DFT results

- rhombohedral Ag4CaAs2 (space group R-3m, rhombohedral): PET-OMat-S (machine-learned potential) (remark: without LO-TO splitting) maximum zone-center phonon frequency (no LO-TO splitting) 173 cm⁻¹
- orthorhombic MgCd3O4 (space group Cmmm, orthorhombic): DFT-PBEsol (remark: without LO-TO splitting) maximum zone-center phonon frequency (no LO-TO splitting) 491 cm⁻¹
- Zr3FeRh2 (space group P4/mmm): DFT-HSE06 (remark: doubtful; without LO-TO splitting) maximum zone-center phonon frequency (no LO-TO splitting) 224 cm⁻¹
- hexagonal ScAu5 (space group P-62m, hexagonal): DFT-PBEsol (remark: without LO-TO splitting) maximum zone-center phonon frequency (no LO-TO splitting) 206 cm⁻¹
- LiZrRhGe (space group F-43m): WC (remark: without LO-TO splitting) maximum zone-center phonon frequency (no LO-TO splitting) 408 cm⁻¹
- rhombohedral Al3B2As5 (space group R3m, rhombohedral): DFT-r2SCAN (remark: without LO-TO splitting) maximum zone-center phonon frequency (no LO-TO splitting) 639 cm⁻¹
- ThCr2Si2-type SrRh2As2: DFT-r2SCAN (remark: without LO-TO splitting) maximum zone-center phonon frequency (no LO-TO splitting) 243 cm⁻¹
- triclinic Sb4O7 (space group P-1, triclinic), lattice parameters set to Bi4O7 values: DFT-r2SCAN (remark: without LO-TO splitting) maximum zone-center phonon frequency (no LO-TO splitting) 753 cm⁻¹
- cubic Ar (space group Pm-3n, cubic), external pressure of 6 GPa: r²SCAN+D3(BJ) (remark: without LO-TO splitting) maximum zone-center phonon frequency (no LO-TO splitting) 263 cm⁻¹
- In4NAs2Sb (space group I-4): DFT-PBEsol (remark: without LO-TO splitting) maximum zone-center phonon frequency (no LO-TO splitting) 455 cm⁻¹
- CsNa2InCl6 (space group R3): PET-OMat-S (machine-learned potential) (remark: without LO-TO splitting) maximum zone-center phonon frequency (no LO-TO splitting) 251 cm⁻¹
- tetragonal BeCu2Cl4 (space group I-42m, tetragonal), external pressure of 4 GPa: DFT-r2SCAN (remark: without LO-TO splitting) maximum zone-center phonon frequency (no LO-TO splitting) 560 cm⁻¹